Simulation summary

We ran r2SCAN+rVV10 on t-phase Hf0.5Zr0.5O2 (space group P42/nmc) (epitaxially strained to the (101) plane of the polar phase at +3% biaxial strain, in its own lowest-energy orientation, single Hf16Zr16O64 SQS) (remark: the tetragonal cell is distorted, and is tetragonal only on average) and found that its average Bader charge per Hf atom is 2.73 e, its average Bader charge per Zr atom is 2.69 e and its average Bader charge per O atom is -1.36 e. When [Ru(SO4)(OH)(H2O)4]⁰(aq) (octahedral, doublet, ligand bound by 1 sulfuryl O; ligand, in any protonation state: sulfate) is calculated with ωB97M-V/SMD//B3LYP-D4 with no outer waters, the IAO partial charge of Ru is 1.33 e, the IAO charge on the SO4 ligand is -1.48 e, the average IAO charge per water ligand is 0.15 e, the IAO partial charge of the OH ligand is -0.47 e, the IAO charge on the most positive H is 0.448 e and the Ru spin population is 0.85. We ran harmonic transition-state theory on optB88-vdW//rev-vdW-DF2 on H loss from MoO(OH)* to give MoO2* and H* on the Si-terminated (10-11) facet of hexagonal-phase MoSi2 (remark: the same calculation in rev-vdW-DF2 missed its lab check on barriers) and found that its log10 k_f(200 °C) in s⁻¹ is 7.7, its log10 k_f(300 °C) in s⁻¹ is 8.6, its log10 k_f(400 °C) in s⁻¹ is 9.3 and its 300 °C reverse rate constant per site at unit coverages, log10(k/s⁻¹) is 4.0. We ran scalar-relativistic Hartree-Fock on an isolated pair of neutral Tc and Pt atoms (lowest electronic state found, relative to the separate atoms) (remark: not checked against measurements; lacks spin-orbit coupling, which matters here) and found that its two-body interaction energy at 1.1 Å separation is 154.2 eV, its two-body interaction energy at 1.2 Å separation is 95.93 eV, its two-body interaction energy at 1.3 Å separation is 60.03 eV, its two-body interaction energy at 1.4 Å separation is 38.03 eV, its two-body interaction energy at 1.5 Å separation is 24.65 eV and its two-body interaction energy at 1.6 Å separation is 16.57 eV. We ran LAK on r2SCAN geometries on an O atom (neighbours In at 2.06 Å (which has 5 O), In at 2.06 Å (5 O), In at 2.10 Å (5 O); 3.3 Å from the defect) at an O vacancy (charge 0; the missing O was bonded to 2 In and 1 Ga; nearest metals Ga at 1.6 Å, In at 1.7 Å, In at 2.5 Å, In at 3.5 Å and In at 3.5 Å) in amorphous InGaZnO4 (cooled at 270 K/ps) (remark: such values missed their lab check; a learned potential made the glass) and found that its ¹⁷O quadrupole coupling C_Q (eQV_zz/h) is 3.48 MHz and its EFG tensor asymmetry is 0.53. When an Al vacancy (V_Al) in Zr-Al compound Zr3Al (Pm-3m, #221) is calculated with DFT (PBEsol) (remark: the same calculation in r2SCAN missed its lab check on diffusion in compounds), the diffusion energy barrier is 2.23 eV and the activation energy for diffusion (formation + migration), stoichiometric crystal at 300 °C is 4.49 eV. When the elementary step SiBr3N(CH3)2* + * → N(CH3)2* + SiBr3* on Si-terminated TaSi2(10-12) is calculated with harmonic transition-state theory on rev-vdW-DF2 (remark: this method missed its lab check on barriers), the log10 k_f(200 °C) in s⁻¹ is 2.5, the log10 k_f(300 °C) in s⁻¹ is 4.4, the log10 k_f(400 °C) in s⁻¹ is 5.7, the 300 °C reverse rate constant per site at unit coverages, log10(k/s⁻¹) is -4.9 and the log10 of the reaction probability per gas-surface collision at 300 °C is -7.5. When V_O near the orthorhombic Hf0.5Zr0.5O2(100)/amorphous Al2O3 interface (0.0 Å into the amorphous Al2O3 from interface 1, total charge 0, reaction: among the atoms of the O vacancy + H2, a step that breaks Al-H and Al-H and forms Zr-H and Hf-H) is calculated with r2SCAN + transition-state theory with a kT/h prefactor (remark: one path at one site in one model; a more direct path may be much lower; a higher saddle may be missing; more than one step, with one saddle converged; not checked against measurements), the log10 k_f (k_f in s⁻¹, ZPE-corrected) at 125 °C is 0.1 and the log10 k_f (k_f in s⁻¹, ZPE-corrected) at 400 °C is 5.6. When gaseous NbH3 (name: niobium trihydride) is calculated with CCSD(T)//ωB97X-D3(BJ) (remark: not checked against measurements), the negative-ion vertical detachment energy is 1.47 eV. We ran LAK on r2SCAN geometries on an O atom (bonded to 1 In, 1 Ga and 2 Zn; 2.74 Å from the defect) at interstitial H (charge -1; as H on metal; nearest metals In at 1.9 Å, In at 1.9 Å, Ga at 2.7 Å, Zn at 3.0 Å and Zn at 3.0 Å) in amorphous multicomponent oxide with In, Ga and Zn cations in a mole ratio of 3:1:1 (remark: such values missed their lab check; a learned potential made the glass; usually not the lowest form at this charge; includes a lasting rearrangement of the glass) and found that its ¹⁷O quadrupole coupling C_Q (eQV_zz/h) is -2.28 MHz. When reacted atomic O (turned into CH3O (with CH3 from the slab, on Si)) on a-SiO2 with CH3 bonded to surface Si at 4.1 groups/nm² (0.69 nm⁻² coverage) is calculated with r2SCAN on r2SCAN+rVV10 geometries (remark: one small patch, and a learned potential made the glass; other products may be lower), the adsorbate-induced VL shift vs. the surface before adsorption is 0.16 eV. When OH adsorbed on amorphous Al2O3 with 7.2 OH per nm² (coverage 0.90 per nm², reacted: OH2 (with H from the surface, on Al)) is calculated with ωB97M-V//r2SCAN+rVV10 (remark: not checked against measurements; one small patch, and a learned potential made the glass; the surface is metastable, as it has a lower form; other products may be lower), the ΔE_ads, reactive, from the gas phase (exothermic < 0) is -1.18 eV. We ran PBE0-D3(BJ)/SMD//B3LYP-D4 on the reaction in water of the H2F3⁻ anion with the silicon nitride model compound Si(NH2)3-N(SiH3)2 to break the Si–N bond (explicit solvation by 3 further H2O, 1 mol dm⁻³ etchant, by an associative mechanism) (remark: this method missed its lab check; in ωB97M-V/SMD it lies below a neighboring minimum, so is no barrier from that side) and found that its Gibbs free energy of the second transition state (H transfer) relative to the separated reactants at 25 °C is 3.3 kJ/mol. We ran r2SCAN+rVV10 on the reaction O-[C4H12NSi]* + MoO2Cl2 → O-MoOCl2(O[C4H12NSi])* at a full inhibitor layer of bis(dimethylamino)dimethylsilane (bound by SiMe2(NMe2)2 + H* → SiC4H12N* + C2H7N; 2.3 per nm²) on hydroxylated m-ZrO2(-111), bridging OH coverage 4.5 nm⁻² (1.33 nm² of surface per supercell) (remark: the reference layer relaxed to a lower form) and found that its TS Si···O distance, shorter reacting contact is 1.79 Å, its max of the two reacting Si-O distances at the TS is 1.94 Å and its reacting Mo···O separation at the transition state is 2.00 Å. When an adlayer of OH on Pt(111) (1.29 nm² cell) is calculated with RPBE//rev-vdW-DF2 (remark: at best metastable in rev-vdW-DF2; lies above a mixture of thinner and denser layers in rev-vdW-DF2), the mean energy of formation per adsorbate from H2O(g) and H2(g) at 4.7 per nm² is 0.92 eV. We ran transition-state theory on rev-vdW-DF2//r2SCAN+rVV10 on trimethylindium adsorbed on a full inhibitor layer of aniline (bound by aniline → C6H6N* + ½ H2; 2.6 per nm²), less one molecule per cell, on clean Mo(110) (1.54 nm² of surface per supercell) (remark: not checked against measurements; with estimated vibrations) and found that its activation energy for molecular desorption from the Arrhenius equation at 250 °C is 1.89 eV, its 150 °C rate constant for desorption as the intact molecule, as log10(k/s⁻¹) is -3.8, its 250 °C rate constant for desorption as the intact molecule, as log10(k/s⁻¹) is 0.5 and its 350 °C rate constant for desorption as the intact molecule, as log10(k/s⁻¹) is 3.4. When the etch reaction NiF2(s) + Hhfac(g) → NiF(hfac)(g) + HF(g) of NiF2 (bulk) (P42/mnm) is calculated with ωB97M-V//r2SCAN+rVV10 (remark: only r2SCAN+rVV10 has a lab check's verdict), the energy of the overall reaction per atom removed is 2.72 eV. We ran r2SCAN-D4//ωB97X-D3(BJ) on the gas-phase dissociative electron attachment e⁻ + GaCl2(dmp) → GaCl2⁻ + dmp (dmp: 3-dimethylaminopropyl) (remark: not checked against measurements) and found that its thermochemical threshold at 0 K is 0.96 eV. We ran HSE06 on r2SCAN geometries on 3C-SiC (space group F-43m) doped with 1.8×10²¹ cm⁻³ Al occupying 3.7% of the Si sites (periodic charge-neutral doping, pristine r2SCAN lattice constants, SOC not included) (remark: not checked against measurements) and found that its E_F depth below E_V (undoped host in the RBA, same hole density p) is 0.185 eV and its D(E_F) for rigid bands of the pure host at matched hole density is 1.3e+22 per eV per cm³. We ran r2SCAN+rVV10 on a single W atom adsorbed on Si(111) with a monolayer of H (one atop each top-layer Si atom) (adsorbate–surface reactions permitted) (remark: this method missed its lab check; it reacts with the surface, and a lower structure may well be missing) and found that its adatom binding energy E_b, free-atom reference (positive = bound) is 4.70 eV. When interstitial As in wurtzite AlN (P63mc) (charge -1) is calculated with DFT (PBEsol) (remark: rough, as an atom is too loosely held to be harmonic), the k_stretch(As–N) for the nearest N is 17.3 eV/Å², the k_stretch(As–Al) for the nearest Al is 15.0 eV/Å² and the radial As–Al force constant k_r (2nd closest neighbouring Al atom) is 13.1 eV/Å². We ran transition-state theory on optB88-vdW//r2SCAN+rVV10 on the reaction [C4H7O]* + Mo(NtBu)2(NMe2)2 → NMe2* + [C4H7O]Mo(NtBu)2(NMe2)* (Mo(NtBu)2(NMe2)2 = bis(tert-butylimido)bis(dimethylamido)molybdenum) at a full inhibitor layer of butanal (bound by butanal → C4H7O* + ½ H2; 4.0 per nm²) on clean W(110) (1.48 nm² supercell, gas pressure 10 Pa) (remark: not checked against measurements; a higher saddle may lie on the way; the product can fall back, so it assumes a further step that takes 1 s; the top may be a constrained point on the way into the layer; with estimated vibrations) and found that its lg(r_net / s⁻¹) per site, competing pathways excluded, T = 150 °C is -41.9, its lg(r_net / s⁻¹) per site, competing pathways excluded, T = 250 °C is -35.2 and its lg(r_net / s⁻¹) per site, competing pathways excluded, T = 350 °C is -31.1. We ran PBEsol ΔSCF on r2SCAN+rVV10 geometries on a C atom (in C8H10O2Ru; bonded to O and Ru, and to 3 Ru of the surface; one of 2 alike) of the adsorbed product of the step Ru(dmbd)(CO)3 → Ru(dmbd)(CO)2* + CO* (dmbd = 2,3-dimethylbutadiene) on clean Ru(0001) (0.99 nm⁻² coverage) (remark: its lab check passed, but had no case like this; the product may have lower forms) and found that its C 1s core-level binding energy relative to E_F (calibrated against one experimental peak) is 285.38 eV. We ran scalar-relativistic r2SCAN on an isolated pair of neutral Ti and Au atoms (lowest electronic state found) and found that its energy separation of the two lowest-lying electronic configurations found at an internuclear distance of 1.2 Å is 0.16 eV, its energy separation of the two lowest-lying electronic configurations found at an internuclear distance of 1.3 Å is 0.03 eV, its energy separation of the two lowest-lying electronic configurations found at an internuclear distance of 1.4 Å is 0.05 eV, its energy separation of the two lowest-lying electronic configurations found at an internuclear distance of 1.5 Å is 0.02 eV, its energy separation of the two lowest-lying electronic configurations found at an internuclear distance of 1.6 Å is 0.03 eV and its energy separation of the two lowest-lying electronic configurations found at an internuclear distance of 1.8 Å is 0.18 eV.